DFT results

Sc6AsSe3S2 (C2/m); r²SCAN; states at the Fermi level: 0.47 per eV per atom
V5CoPt4 (P4/mmm); r²SCAN; states at Fermi level with spin-orbit coupling: 0.69 per eV per atom; cohesive energy with spin-orbit coupling: 5.35 eV/atom
K2P2O5F2 (C2/c); r²SCAN; bulk modulus: 20 GPa
LaY3Al2 (Pmc21); r²SCAN; unscreened plasma energy of free electrons: 1.87 eV; least unscreened plasma energy over polarisations: 1.69 eV; lowest plasmon: 12.39 eV; plasmonic quality −ε1/ε2 at 633 nm: 0.17; sunlight absorbed by an opaque piece: 42 %; daylight through a 10 nm film: 27 %
LaSc2Pd4Zn (R-3m); r²SCAN; reflectance (450 nm): 40 %; reflectance (550 nm): 40 %; reflectance (633 nm): 60 %; reflectance (650 nm): 63 %
PrNi2Sn2 (I4/mmm); r²SCAN; mean Bader basin volume (Pr): 22.0 Å³; mean Bader basin volume (Ni): 16.2 Å³; mean Bader basin volume (Sn): 23.8 Å³
Na2TlGaF6 (R3); r²SCAN; electron density of states mass: 0.82 m_e; effective density of conduction states at 300 K: 1.9e+19 per cm³; distance to the next conduction band: 2.39 eV; hole mass: 6.0 m_e; hole density of states mass: 18 m_e; effective density of valence states at 300 K: 2e+21 per cm³
RaBe2N2 (I4/mcm); r²SCAN; electron density of states mass: 0.33 m_e; effective density of conduction states at 300 K: 4.7e+18 per cm³; distance to the next conduction band: 1.04 eV; hole mass: 2.1 m_e; hole density of states mass: 10 m_e; effective density of valence states at 300 K: 8.2e+20 per cm³
KLaMnTe3 (Cmcm); r2SCAN+rVV10; electron density of states mass: 4.2 m_e; effective density of conduction states at 300 K: 2.2e+20 per cm³; distance to the next conduction band of its spin: 0.00 eV; hole mass: 1.8 m_e; hole density of states mass: 3.2 m_e; effective density of valence states at 300 K: 1.4e+20 per cm³
LuPtIn (P-62m); r²SCAN; interband ε2 (0.5 eV): 37; interband ε2 (0.75 eV): 23; interband ε2 (1 eV): 25; interband ε2 (1.25 eV): 23; interband ε2 (1.5 eV): 20; interband ε2 (2 eV): 17
Y3PtGa3Sn2 (P-62m); r²SCAN; resistivity times mean free path along worst axis: 20.9 ×10⁻¹⁶ Ω m²
Ru2CuAl3 (Cmmm); r²SCAN; shear modulus: 109 GPa; Young's modulus: 274 GPa; Poisson ratio: 0.26; density: 7.32 g/cm³; hydrostatic bulk modulus: 190 GPa; universal anisotropy index: 0.22